[rev-vdW-DF2] AuSn (space group P2/m) (remark: doubtful: it includes the strain energy of another functional's geometry): formation enthalpy = 0.0 eV atom⁻¹; vs experiment: AuSn (hexagonal, P63/mmc): formation enthalpy -30.5 kJ/mol (298 K)
[SCAN] InGaBr₆ (space group C2) (remark: doubtful: it includes the strain energy of another functional's geometry): formation enthalpy = -1.0 eV atom⁻¹
[mBEEF] ScSb₃Se₆ (space group R3m) (remark: doubtful: it includes the strain energy of another functional's geometry): formation enthalpy = -0.6 eV atom⁻¹
[r2SCAN+D3(BJ)-ATM] NaLi₂BiBr₆ (space group R3̄): formation enthalpy = -1.6 eV atom⁻¹
[DFT (PBEsol)] CuIn₄AlTe₈ (space group P4̄2m): formation enthalpy = -0.3 eV atom⁻¹
[SOGGA11] BaCaCuIn (space group R3m) (remark: doubtful: it relaxed to a cell whose proportions differ from the given one's by over 8%): formation enthalpy = -0.3 eV atom⁻¹
[DFT (PBEsol)] MoPt2-type WPt₂: formation enthalpy = -0.4 eV atom⁻¹
[mBEEF] Sn₂TeSe₄S₂ (space group C2) (remark: doubtful: it includes the strain energy of another functional's geometry): formation enthalpy = -0.2 eV atom⁻¹
[DFT-LDA] AuInSn (space group P4₂/mmc): formation enthalpy = -0.2 eV atom⁻¹
[AM05] In₅GaSb₆ (space group P4̄m2) (remark: doubtful: it includes the strain energy of another functional's geometry): formation enthalpy = -0.1 eV atom⁻¹
[r2SCAN+SOC] BaScIn₂ (space group P4/mmm) (remark: doubtful: it includes the strain energy of another functional's geometry): formation enthalpy = -0.5 eV atom⁻¹
[DFT (PBEsol)] Y₃PdCu₂ (space group P4/mmm): formation enthalpy = -0.4 eV atom⁻¹
[PBEsol+D3(BJ)] Ag3C3N3Te2S (space group Cm) (remark: doubtful: it includes the strain energy of another functional's geometry): formation enthalpy = 0.5 eV atom⁻¹
[r2SCAN meta-GGA] Mg3Sc2Rh (space group P4/mmm): formation enthalpy = -0.4 eV atom⁻¹
[DFT (PBEsol)] Ti₄RuAlC₂ (space group P6̄m2): formation enthalpy = -0.7 eV atom⁻¹
[DFT (PBEsol)] Li₃Lu₂ScTe₆ (space group P3̄1m): formation enthalpy = -1.2 eV atom⁻¹
[SCAN] Cd₂Ge₂P₃Sb (space group C2) (remark: doubtful: it includes the strain energy of another functional's geometry): formation enthalpy = -0.1 eV atom⁻¹
[HSE06 hybrid DFT] PbO₂ (plumbic oxide) (space group Pnnm): formation enthalpy = -0.7 eV atom⁻¹; vs experiment: PbO2 (tetragonal, P42/mnm): formation enthalpy -277.4 kJ/mol (298 K)
[HSE06 hybrid DFT] Zn₅S₂Te₃ (space group I4̄m2) (remark: doubtful: it includes the strain energy of another functional's geometry): formation enthalpy = -0.7 eV atom⁻¹
[r2SCAN meta-GGA] K₂TeCl₄I₂ (space group I4/m): formation enthalpy = -1.3 eV atom⁻¹
[HSE06 hybrid DFT] MoRhNi (space group P6₃/mmc) (remark: doubtful): formation enthalpy = 0.1 eV atom⁻¹
[WC] CaHfPt₂ (space group P4/mmm): formation enthalpy = -1.0 eV atom⁻¹
[r2SCAN+SOC] Al3B2NAs4 (space group R3m) (remark: doubtful: it includes the strain energy of another functional's geometry): formation enthalpy = -0.3 eV atom⁻¹
[rVV10] Nb₂Ru₆B (space group Fm3̄m): formation enthalpy = -0.3 eV atom⁻¹
[rVV10] CaPdGaGe (space group R3m): formation enthalpy = -0.6 eV atom⁻¹
[r2SCAN meta-GGA] AuCoO₂ (space group P6₃/mmc): formation enthalpy = -0.9 eV atom⁻¹
[optB88-vdW] Ca3Zn5S7Se (space group P3m1) (remark: doubtful: it includes the strain energy of another functional's geometry): formation enthalpy = -1.3 eV atom⁻¹
[SCAN+rVV10] Li₂GaBSe₄ (space group I4̄) (remark: doubtful: it includes the strain energy of another functional's geometry): formation enthalpy = -0.8 eV atom⁻¹
[r2SCAN meta-GGA] Ga4AlAs3Sb2 (space group R3m): formation enthalpy = -0.4 eV atom⁻¹
[DFT (PBEsol)] CsAuH₂ (space group R3̄m) (remark: doubtful: it relaxed to a cell whose proportions differ from the given one's by over 8%): formation enthalpy = -0.2 eV atom⁻¹
[r2SCAN meta-GGA] RuPt (space group Pmma): formation enthalpy = 0.1 eV atom⁻¹
[DFT (PBEsol)] AuCu (space group I4₁/amd): formation enthalpy = 0.0 eV atom⁻¹; vs experiment: AuCu (phase not stated): formation enthalpy -4.46 kcal/mol, or -0.0967 eV/atom (298.15 K)